Computed values

Within N12, RhCu7 (space group P4/mmm, no. 123) is found to have a density of states within about 0.2 eV of the Fermi level of 0.402 states/eV per atom.
Zr2GaN (space group C2/m, no. 12) was studied in HSE, where its calculated band gap equals 0.00 eV.